Calculated properties

[optB88-vdW] Hf3ScTe8 [C2/m, monoclinic]: density of states N(E) averaged over approximately E_F ± 0.4 eV = 0.292 states/eV per atom
[r²SCAN+rVV10] La3O6Y [R-3, rhombohedral], Pb substituting for Y (site 1 of 2), 1 out of 4: net spin magnetisation per cell = 1 Bohr magnetons, largest on-site spin moment = 0.207 Bohr magnetons
[r2SCAN] Al4Ti2Y [I4/mmm, tetragonal], neutral Ti vacancy, supercell of 28 atoms: density of states N(E) averaged over approximately E_F ± 0.4 eV = 0.834 states/eV per atom
[HSE06] Cu4P2Sc [P42/mnm, tetragonal], neutral P vacancy, 28 atoms per supercell, pure elements as reference (remark: doubtful: it includes the strain energy of another functional's geometry): formation enthalpy = 2.28 eV
[HISS] AlBN2 (010) [Pc, monoclinic], 5.6 Å thick film (remark: doubtful: it includes the strain energy of another functional's geometry): E_surf = 2.47 J/m2
[TM] NaBH3 [P-1] (remark: doubtful): directionally averaged hole effective mass (harmonic mean) = 1.417 m_0
[r2SCAN] Co3Fe2Pt3 [Pmmm, orthorhombic], Cu substituting for Fe, 1 out of 8 (remark: doubtful): density of states N(E) averaged over approximately E_F ± 0.4 eV = 0.654 states/eV per atom, net spin magnetisation per cell = 49.93 Bohr magnetons
[HSE06] CaO6V2 (001) [C2/c, monoclinic], 11.1 Å thick film: theoretical band gap = 4.27 eV